[r2SCAN] magnesium mercury sulfide Mg2HgS3 (#43): percent change of axes for 1 percent of volume (a) = 0.34, percent change of axes for 1 percent of volume (b) = 0.34, percent change of axes for 1 percent of volume (c) = 0.31
[r2SCAN] magnesium zinc palladium oxide MgZnPdO4 (#74): percent change of axes for 1 percent of volume (a) = 0.40, percent change of axes for 1 percent of volume (b) = 0.24, percent change of axes for 1 percent of volume (c) = 0.36
[r2SCAN] Ge3(PO4)F3 (#1): percent change of axes for 1 percent of volume (a) = 0.10, percent change of axes for 1 percent of volume (b) = 0.52, percent change of axes for 1 percent of volume (c) = 0.20
[r²SCAN+rVV10] CuHg2GaTe4 (I-42m): percent change of axes for 1 percent of volume (a) = 0.35, percent change of axes for 1 percent of volume (c) = 0.30
[r²SCAN+U] VO2 (Imm2): percent change of axes for 1 percent of volume (a) = 0.26, percent change of axes for 1 percent of volume (b) = 0.37, percent change of axes for 1 percent of volume (c) = 0.37
[r²SCAN+rVV10] barium antimonide Ba2Sb (#139): percent change of axes for 1 percent of volume (a) = 0.41, percent change of axes for 1 percent of volume (c) = 0.18
[r²SCAN+rVV10] GdFeO3-type barium zirconium sulfide: percent change of axes for 1 percent of volume (a) = 0.36, percent change of axes for 1 percent of volume (b) = 0.29, percent change of axes for 1 percent of volume (c) = 0.35
[r2SCAN] BeSnAsP (#24): percent change of axes for 1 percent of volume (a) = 0.33, percent change of axes for 1 percent of volume (b) = 0.32, percent change of axes for 1 percent of volume (c) = 0.34
[r2SCAN] NbRu (P4/mmm): percent change of axes for 1 percent of volume (a) = 0.31, percent change of axes for 1 percent of volume (c) = 0.38
[r²SCAN+rVV10] cadmium zinc selenide CdZnSe2 (#122): percent change of axes for 1 percent of volume (a) = 0.32, percent change of axes for 1 percent of volume (c) = 0.37
[r2SCAN] barium niobium fluoride Ba3NbF10 (#63): percent change of axes for 1 percent of volume (a) = 0.33, percent change of axes for 1 percent of volume (b) = 0.40, percent change of axes for 1 percent of volume (c) = 0.27
[r2SCAN] orthorhombic OsB2 (Pmmn): percent change of axes for 1 percent of volume (a) = 0.41, percent change of axes for 1 percent of volume (b) = 0.33, percent change of axes for 1 percent of volume (c) = 0.26
[r2SCAN] Sc4SiSe3 (#139): percent change of axes for 1 percent of volume (a) = 0.30, percent change of axes for 1 percent of volume (c) = 0.39
[r2SCAN] ytterbium cobalt germanide YbCoGe2 (#63): percent change of axes for 1 percent of volume (a) = 0.45, percent change of axes for 1 percent of volume (b) = 0.20, percent change of axes for 1 percent of volume (c) = 0.35
[r2SCAN] La3YCu2O8 (P4mm) (remark: In frozen waves, with the same functional and other k-points, the mode nearest to the one at 565 cm⁻¹ lies at 534, so that frequency is doubtful): percent change of axes for 1 percent of volume (a) = 0.28, percent change of axes for 1 percent of volume (c) = 0.44
[r²SCAN+U] iron niobium fluoride FeNbF6 (#2): percent change of axes for 1 percent of volume (a) = 0.63, percent change of axes for 1 percent of volume (b) = 0.57, percent change of axes for 1 percent of volume (c) = 0.09
[r2SCAN] gallium niobate (#12): percent change of axes for 1 percent of volume (a) = 0.38, percent change of axes for 1 percent of volume (b) = 0.28, percent change of axes for 1 percent of volume (c) = 0.33
[r2SCAN] La2Mn2O3Se2 (I4/mmm): percent change of axes for 1 percent of volume (a) = 0.18, percent change of axes for 1 percent of volume (c) = 0.64
[r²SCAN+U] barium vanadium oxide BaVO3 (#1): percent change of axes for 1 percent of volume (a) = 0.34, percent change of axes for 1 percent of volume (b) = 0.31, percent change of axes for 1 percent of volume (c) = 0.34
[r2SCAN] Ag2HgSiSeS3 (#8): percent change of axes for 1 percent of volume (a) = 0.20, percent change of axes for 1 percent of volume (b) = 0.46, percent change of axes for 1 percent of volume (c) = 0.34
[r²SCAN+rVV10] Zn2GeTe4 (I-42m): percent change of axes for 1 percent of volume (a) = 0.41, percent change of axes for 1 percent of volume (c) = 0.19
[r2SCAN] zirconium oxide Zr3O (#155): percent change of axes for 1 percent of volume (a) = 0.34, percent change of axes for 1 percent of volume (c) = 0.33
[r²SCAN+U+rVV10] FeSn2(BO3)2 (C2/m): percent change of axes for 1 percent of volume (a) = 0.11, percent change of axes for 1 percent of volume (b) = 0.20, percent change of axes for 1 percent of volume (c) = 0.67
[r2SCAN] yttrium iridium oxide Y6IrO12 (#148): percent change of axes for 1 percent of volume (a) = 0.33, percent change of axes for 1 percent of volume (c) = 0.35
[r2SCAN] chromium tetraboride (#71): percent change of axes for 1 percent of volume (a) = 0.43, percent change of axes for 1 percent of volume (b) = 0.35, percent change of axes for 1 percent of volume (c) = 0.22
[r²SCAN+U] aluminum molybdenum oxide AlMoO4 (#65): percent change of axes for 1 percent of volume (a) = 0.31, percent change of axes for 1 percent of volume (b) = 0.32, percent change of axes for 1 percent of volume (c) = 0.37
[r²SCAN+rVV10] iron(II) telluride (#67): percent change of axes for 1 percent of volume (a) = 0.18, percent change of axes for 1 percent of volume (b) = 0.23, percent change of axes for 1 percent of volume (c) = 0.59
[r2SCAN] MnP-type zirconium monotelluride: percent change of axes for 1 percent of volume (a) = 0.25, percent change of axes for 1 percent of volume (b) = 0.43, percent change of axes for 1 percent of volume (c) = 0.32
[r2SCAN] chalcopyrite Ga2AsP: percent change of axes for 1 percent of volume (a) = 0.34, percent change of axes for 1 percent of volume (c) = 0.33
[r2SCAN] MgZn2-type YRu2 (remark: In frozen waves, with the same functional and other k-points, the mode nearest to the one at 4i cm⁻¹ lies at 15, so that frequency is doubtful): percent change of axes for 1 percent of volume (a) = 0.29, percent change of axes for 1 percent of volume (c) = 0.42
[r²SCAN+U] rubidium sodium nickel fluoride Rb2NaNiF6 (#139): percent change of axes for 1 percent of volume (a) = 0.31, percent change of axes for 1 percent of volume (c) = 0.37
[r²SCAN+U] tantalum molybdenum oxide TaMoO4 (#65): percent change of axes for 1 percent of volume (a) = 0.32, percent change of axes for 1 percent of volume (b) = 0.46, percent change of axes for 1 percent of volume (c) = 0.22